DFT results

At the TASK level, Ga4GeSe4 (I-4, tetragonal) shows a computed difference between the minimum direct gap and the fundamental gap with the TASK functional of 0.00 eV.
At the TASK level, TiSnO4 (Pnc2) shows a computed difference between the minimum direct gap and the fundamental gap with the TASK functional of 0.00 eV.
According to TASK, ordered Mg0.2Zn0.8O (Imm2, orthorhombic) has a computed difference between the minimum direct gap and the fundamental gap with the TASK functional of 0.00 eV.
At the TASK level, AuInO2 (R-3m) shows a computed difference between the minimum direct gap and the fundamental gap with the TASK functional of 1.02 eV.
According to TASK, CaMg2N2 (P-3m1, trigonal) has a computed difference between the minimum direct gap and the fundamental gap with the TASK functional of 0.16 eV.
At the TASK level, Ba3Ti2O7 (Fmm2) shows a computed difference between the minimum direct gap and the fundamental gap with the TASK functional of 0.18 eV.
According to TASK, GaAl2Si4As3 (R3m, rhombohedral) has a computed difference between the minimum direct gap and the fundamental gap with the TASK functional of 0.58 eV.
At the TASK level, BaZnClF3 (Cmc2_1, orthorhombic) shows a computed difference between the minimum direct gap and the fundamental gap with the TASK functional of 0.39 eV.
According to TASK, Na2PdC2 (P-3m1, trigonal) has a computed difference between the minimum direct gap and the fundamental gap with the TASK functional of 0.06 eV.
At the TASK level, CuSiPS (R3m, rhombohedral) shows a computed difference between the minimum direct gap and the fundamental gap with the TASK functional of 1.03 eV.
According to TASK, Ca2Ga2O5 (Ima2, orthorhombic) has a computed difference between the minimum direct gap and the fundamental gap with the TASK functional of 0.00 eV.
At the TASK level, YSbSe3 (Pnma) shows a computed difference between the minimum direct gap and the fundamental gap with the TASK functional of 0.00 eV.